DFT-r2SCAN run on NaLuF4 [P21/m] finished: energy of formation = -3.9 eV per atom
DFT-HSE06 run on CdIn2SiAs4 [I-42m, tetragonal] finished: calculated band gap = 1.0 eV
the Boltzmann equation for a metal (r2SCAN, scaled by Ziman's formula, with PBEsol's spin-orbit correction) run on HfAlB4 [P6/mmm], spin-orbit: if heavy finished: phonon-limited resistivity at 77 K by Ziman's formula in r2SCAN, with any correction for spin-orbit coupling = 0.79 μΩ cm
DFT-r2SCAN run on RbSc5Te8 [C2/m, monoclinic], temperature: 300 finished: lattice thermal conductivity in its best direction at 300 K by the Boltzmann equation in r2SCAN = 0.91 W/(m K), mean lattice thermal conductivity with one isotope of each element at 300 K by the Boltzmann equation in r2SCAN = 0.63 W/(m K), share of the heat-carrying phonons' scattering that is by four-phonon collisions at 300 K by the Boltzmann equation in r2SCAN = 22.6 %, free path beyond which half of the heat is carried at 300 K by the Boltzmann equation in r2SCAN = 2.9 nm, lattice thermal conductivity along a at 300 K by the Boltzmann equation in r2SCAN = 0.49 W/(m K), lattice thermal conductivity along b at 300 K by the Boltzmann equation in r2SCAN = 0.91 W/(m K)
Boltzmann equation in r2SCAN+U run on Cu2PtO3 [Cccm], temperature: 300 finished: mean width of the phonons, as a share of their frequency, at 300 K by the Boltzmann equation in r2SCAN+U = 0.59 %, share of the lattice thermal conductivity that is tunnelling between modes at 300 K by the Boltzmann equation in r2SCAN+U = 0.66 %
HSE06, on the structure from r2SCAN, of the electrons alone, at long wavelengths run on BiIn2S4 [P4/nnc, tetragonal] finished: refractive index in HSE06 = 2.455, birefringence in HSE06 = 0.003
DFT-r2SCAN run on Ti3MoC4 [Pm-3m, cubic] finished: density = 5.90 g/cm³, energy above competing phases = 56 meV/atom, cohesive energy = 7.03 eV/atom, states at Fermi level = 0.33 per eV per atom
DFT-r2SCAN run on 2H-CuAlO2 [P63/mmc] finished: energy of formation = -2.3 eV per atom